We ran r²SCAN+rVV10 on a K (110) [Im-3m]/ZnF₂ (100) [P4₂/mnm] junction (remark: this method failed a lab check: work of separation) and found that its work of interfacial separation is 1.01 J/m².
We ran r²SCAN+rVV10 with HSE06 band edges on LiPb (10-11) [R-3m]/NaCl (100) [Fm-3m] (remark: this method failed a lab check: a barrier's change between two metals on one substrate) and found that its Schottky barrier Φ_n is 0.876 eV and its Schottky barrier Φ_p is 5.81 eV.
When GaAs0.25Sb0.75/AlAs on In0.75Al0.25P(001) is calculated with HSE06 with spin–orbit coupling, the conduction band offset (second layer relative to the first layer) is -0.174 eV, the valence band offset (first layer relative to the second layer) is 1.29 eV, the calculated energy gap of the first layer is 0.697 eV and the calculated energy gap of the second layer is 1.81 eV.
When Pm-3m BaMoO3(100) on P-62m CaP(10-10) is calculated with r²SCAN+rVV10 (remark: this method failed a lab check: work of separation), the work of interfacial separation is 2.36 J/m².
We ran r²SCAN+rVV10 on the MoSeTe/PdSe₂ vdW heterojunction and found that its interlayer binding energy is 16.4 meV Å⁻², its interlayer spacing is 3.51 Å and its interface dipole Δ is -0.152 eV.
When a Pd₅B₂ (100) [C2/c]/ZnPdF₆ (01-12) [R-3] junction is calculated with r²SCAN+rVV10 (remark: this method failed a lab check: work of separation), the work of interfacial separation is 2.27 J/m².
When an AcH₂ (111) [Fm-3m]/SrF₂ (111) [Fm-3m] junction is calculated with r²SCAN+rVV10 (remark: this method failed a lab check: work of separation), the work of interfacial separation is 1.05 J/m².
We ran r²SCAN+rVV10 with HSE06 band edges on Fm-3m Na2O(111) on R-3m Ba3As2O8(0001) and found that its valence band offset (film relative to the substrate) is 1.25 eV and its conduction band offset (film relative to the substrate) is -1.43 eV.
When a KCl (100) [Fm-3m]/NaInS₂ (10-14) [R-3m] junction is calculated with r²SCAN+rVV10, the work of interfacial separation is 0.232 J/m², the minimum interfacial distance is 2.85 Å and the interface dipole Δ is -0.638 eV.
We ran r²SCAN+rVV10 on ordered Ga₀.₈₇₅Al₀.₁₂₅Sb (F-43m) and found that its B_0 is 56 GPa.
We ran r²SCAN+rVV10 with HSE06 band edges on SrWO₄ (001) [I4₁/a] on TiO₂ (112) [I4₁/amd] and found that its valence band offset (film relative to the substrate) is -0.826 eV and its conduction band offset (film relative to the substrate) is 1.53 eV.
We ran r²SCAN+rVV10 on a CdS (11-20) [P6₃mc]/Na₂Te (110) [Fm-3m] junction and found that its work of interfacial separation is 0.476 J/m², its minimum interfacial distance is 2.65 Å and its interface dipole Δ is 1.08 eV.
When CdF₂ (111) [Fm-3m] on Ca₂SnO₄ (010) [Pbam] is calculated with r²SCAN+rVV10 with HSE06 band edges, the valence band offset (film relative to the substrate) is -1.99 eV and the conduction band offset (film relative to the substrate) is -1.24 eV.
We ran r²SCAN+rVV10 on a Zr₃Al₃C₅ (0001) [P6₃/mmc]/InGaO₃ (0001) [P6₃/mmc] junction and found that its minimum interfacial distance is 1.74 Å and its interface dipole Δ is -3.93 eV.
When Mn3Fe2CoNi3 (P4mm) is calculated with r²SCAN, the modulus of rigidity (G) is 64 GPa and the elastic modulus (E) is 168 GPa.
We ran r²SCAN+rVV10 with HSE06 band edges on BiBrTe on antimonene (remark: this method failed a lab check: barrier for holes) and found that its valence band offset (bottom layer relative to the top layer) is 1.02 eV.